Calculated properties

Calculations on Hg₅Bi₂ (No. 166) with r²SCAN+D4 yield a signed spin polarisation of the current (majority +, minority −) of 0.00 %, an RMS Fermi velocity vF,rms of 10.58 10⁵ m/s, a plasma frequency along the a axis of 6.54 eV, an ωp,b of 6.54 eV, an ωp,c of 6.18 eV and a lowest Drude plasma frequency in any crystal direction of 6.18 eV.
Calculations on Cr₂AlB₂ MAB phase with PBEsol yield an electrical resistivity of a square nanowire 8 nm wide at 300 K of 9.5 μΩ-cm.
With HSE06, we obtain for LiBeP (No. 186) a calculated minimum vertical gap between the valence and conduction bands of 2.54 eV, a ρ_calc of 2.19 g/cc and an energy relative to competing phases of 41 meV atom⁻¹. In the lab, LiBeP (anti-PbFCl type, P4/nmm) shows a density of 1.98 g/cm³.
Calculations on Li₂S (No. 194) with HSE06+D3 yield a calculated minimum vertical gap between the valence and conduction bands of 4.87 eV, a ρ_calc of 1.78 g/cc and an energy relative to competing phases of 184 meV atom⁻¹. Experimentally, Li2S (cubic, Fm-3m) has a density of 1.64 g/cm³ (298 K).
With Boltzmann transport at a constant relaxation time (r²SCAN's bands fitted to HSE06's, with spin-orbit coupling), we obtain for As₂S₃ (No. 164) (temperature: 600, bands: hse06, doping: 21) a Seebeck coefficient at 600 K and an electron concentration of 10²¹ cm⁻³ in the constant relaxation time approximation of -113 μV K⁻¹, a conductivity effective mass m*c at 600 K for an electron concentration of 10²¹ cm⁻³ of 0.80 m₀, a complexity factor Nv*K* for n-type doping of 10²¹ carriers/cm³ at 600 K of 4.3, a maximum n-type power factor at 600 K (τ = 10 fs) of 45.4 μW/(cm K²), a best-axis power factor S²σ at optimal electron doping at 600 K for a relaxation time of 10 fs of 61.6 μW/(cm K²) and an n-type power factor anisotropy at 600 K (best-axis peak over worst-axis value at the same doping) of 4.4.
With HSE06, we obtain for TeSe (No. 1) a calculated minimum vertical gap between the valence and conduction bands of 1.09 eV and a calculated band gap with SOC of 0.86 eV. As measured, Se0.5Te0.5 (alloy, P3121) has an optical gap of 0.75 eV (approximate, nominal composition, optical absorption).
With HSE06, we obtain for PbSc₂Te₄ (No. 62) a calculated energy band gap of 1.22 eV.
Calculations on Li3CrF6 (Pna21) with r²SCAN+U (remark: the magnetic order is undecided) yield a total magnetic moment per atom of 0.00 Bohr magnetons per atom.
With r2SCAN, we obtain for Ca₂PtZn₂P₃ (No. 194) a formation energy from the elements of -0.99 eV atom⁻¹.
With rev-vdW-DF2, we obtain for Sc2Te3 (P2/m) a ρ_calc of 5.35 g/cc, an energy relative to competing phases of 25 meV atom⁻¹ and a density of states at the Fermi level of 0.08 per eV per atom. Experimentally, Sc2Te3 (phase not stated) has a density of 5.29 g/cm³.
Calculations on the (1 1 2) surface plane of TaNbRe (No. 107) with PBEsol yield a surface energy γ of 3.30 J/m².
With r²SCAN+rVV10, we obtain for Ga₂Te₅ (No. 87) (temperature: 300) a lattice thermal conductivity along the c axis at 300 K (BTE, r2SCAN) of 4.28 W/(m K).